Computed values

Q: What does r2SCAN ΔSCF on r2SCAN+rVV10 geometries give for a Si atom (in Cl5Si2; bonded to 3 Cl and Si) of the adsorbed product of the step N-H* + Si2Cl6 → N-Si(SiCl3)Cl2* + HCl (SiCl3 = trichlorosilyl) on α-cristobalite SiO₂(101) slab carrying 4.9 NH₂ per nm² of surface (adsorption density 0.61 nm⁻²) (remark: not checked against measurements; one of several forms of this termination; the surface is metastable, as it has a lower form; the product may have lower forms)?
A: The ΔBE(Si 2p3/2) vs. Si bonded to 3 Cl and Si in Si₂Cl₆(g) is -1.65 eV, the Si 2p3/2 chemical shift in the initial-state approximation, referenced to silicon bonded to 3 Cl and one Si in the free Si₂Cl₆ molecule is -0.98 eV and the Si 2p3/2 BE shift due to final-state effects (ref. Si bound to 3 Cl and Si in Si₂Cl₆ vapour) is -0.67 eV.

Task: estimate the r2SCAN ΔSCF on r2SCAN+rVV10 geometries result for a Si atom (bonded to 2 H and 2 N) of intact adsorbed SiH2(NEt2)2 on clean Ir(111) (adsorption density 0.63 nm⁻²) (remark: not checked against measurements; at best metastable, as a reacted form is lower; a charge-transfer final state, so the main line may lie higher).
Answer: core-level Si 2p3/2 binding-energy shift (relative to Si bonded to 2 H and 2 N in gaseous SiH2(NEt2)2, after adding the adsorbate-free surface's work function) 0.22 eV and final-state (screening) part of the Si 2p3/2 shift (relative to Si bonded to 2 H and 2 N in gaseous SiH2(NEt2)2, after adding the adsorbate-free surface's work function) -1.71 eV

Task: estimate the HSE06 ΔSCF on r2SCAN+rVV10 geometries result for a Si atom (in Cl2Si; bonded to 2 Cl, and to O and Si of the surface) of reacted SiCl2 (turned into Cl2HOSi (with OH from the slab, on Si)) on silicon (100) surface (2×1) whose dimers each carry one hydrogen atom and one OH group, with all the groups on the same side of the row (adsorption density 0.85 nm⁻²) (remark: not checked against measurements; the surface is metastable, as it has a lower form; other products may be lower).
Answer: Si 2p3/2 binding energy shift relative to Si bonded to 2 Cl in gas-phase SiCl₂ -2.82 eV

Task: estimate the PBEsol ΔSCF on r2SCAN+rVV10 geometries result for a Si atom (bonded to 3 Cl and Si, and to O of the surface) of intact adsorbed Si2Cl6 on clean m-HfO₂(1̄11) (adsorption density 0.76 nm⁻²) (remark: not checked against measurements; at best metastable, as a reacted form is lower).
Answer: ΔBE(Si 2p3/2) vs. Si bonded to 3 Cl and Si in Si₂Cl₆(g) -1.70 eV